Simulation summary

According to PBE0-D3(BJ)//ωB97X-D3(BJ), the gas-phase dissociative ionization e⁻ + GaMe2(Me-amd) → GaMe(Me-amd)⁺ + CH3 + 2 e⁻ (Me-amd: N,N'-dimethylacetamidinato) (remark: not checked against measurements) has a thermodynamic threshold (T = 0 K) of 8.34 eV.
According to r²SCAN-D4//ωB97X-D3(BJ), the gas-phase dissociative ionization e⁻ + InMe(dmae) → In(dmae)⁺ + CH3 + 2 e⁻ (dmae: 2-dimethylaminoethoxo) (remark: not checked against measurements) has a thermodynamic threshold (T = 0 K) of 8.12 eV.
According to PBE0-D3(BJ)//ωB97X-D3(BJ), the gas-phase dissociative electron attachment e⁻ + AsMe2(iPr) → AsMe(iPr) + CH3⁻ (remark: not checked against measurements) has a thermodynamic threshold (T = 0 K) of 2.79 eV.
At the B2GP-PLYP-D3(BJ)//ωB97X-D3(BJ) level, the gas-phase dissociative ionization e⁻ + CoBr(CO) → CoBr + CO⁺ + 2 e⁻ (remark: not checked against measurements; the double hybrid and the other functionals disagree; spin-contaminated; an electronic state is unsure) shows a thermodynamic threshold (T = 0 K) of 16.70 eV.
According to PBE0-D3(BJ)//ωB97X-D3(BJ), electron-impact cracking of SnF2Br2 gas to SnFBr2⁺ + F + 2e⁻ (remark: not checked against measurements) has a thermodynamic threshold (T = 0 K) of 13.08 eV.
According to r²SCAN-D4//ωB97X-D3(BJ), dissociative electron ionisation of an isolated MnI3 molecule giving neutral MnI2, I⁺ and 2 outgoing electrons (remark: not checked against measurements; includes a large, rough spin-orbit shift) has a thermodynamic threshold (T = 0 K) of 11.39 eV.
At the CCSD(T)//ωB97X-D3(BJ) level, the gas-phase dissociative ionization e⁻ + Cu(OMe)2 → Cu(OMe)⁺ + OCH3 + 2 e⁻ (remark: not checked against measurements) shows a thermodynamic threshold (T = 0 K) of 11.01 eV.
At the CCSD(T)//ωB97X-D3(BJ) level, the electron-induced fragmentation of a free SiF3(OSiH3) molecule into SiF3 + SiH3O⁺ + 2e⁻ with the ion in a rearranged structure (remark: not checked against measurements) shows a thermodynamic threshold (T = 0 K) of 12.45 eV.